Within HSE06, the IrTiO4 (110) surface [I41md, No. 109] (9.3 Å film) is found to have an E_vac − E_VBM of 7.12 eV.

Within LDA, the Cu2SiS3 (100) surface [Cmc21, No. 36] (16.2 Å film) is found to have an E_vac − E_VBM of 5.36 eV.

the Bi2AgS3F (010) surface [P21/m, No. 11] (3.9 Å film) was studied in r2SCAN+D4, where its E_vac − E_VBM equals 5.69 eV.

the ordered Hg0.2Zn0.8Se0.2Te0.8 (11-20) surface [R3m, No. 160] (6.4 Å film) was studied in PBEsol, where its E_vac − E_VBM equals 5.24 eV.

Within LDA, a 2D sheet of ordered MoS0.5Se0.5Te [C2/m, No. 12] (2 layers) is found to have an E_vac − E_VBM of 4.20 eV.

A 2D sheet of BiSeI [P21/m, No. 11] (1 layer) was studied in r2SCAN+D3(BJ), where its E_vac − E_VBM equals 6.30 eV. Experimentally, BiSeI (Pnma) has an ionisation energy of 6.3 eV (approximate; BiOI contamination observed on sample surface).

Within PBEsol, the IrKS2 (11-20) surface [P-3m1, No. 164] (3.7 Å film) is found to have an E_vac − E_VBM of 3.30 eV.

the RuSr2H6 (110) surface [Fm-3m, No. 225] (10.6 Å film) was studied in r2SCAN, where its E_vac − E_VBM equals 3.98 eV.

The (11-20) surface of KYO2 [P63/mmc] (5.1 Å film) was studied in TM, where its E_vac − E_VBM equals 2.98 eV.

the TiZnBaSe4 (100) surface [P4/nbm, No. 125] (12.2 Å film) was studied in r2SCAN+D3(BJ), where its E_vac − E_VBM equals 6.05 eV.

Within HSE06, the (100) surface of In5Cl3I2 [C2/m] (6.3 Å film) is found to have an E_vac − E_VBM of 5.23 eV.

The (101) surface of SrHF [P4/nmm] (13.3 Å film) was studied in LAK, where its E_vac − E_VBM equals 5.04 eV.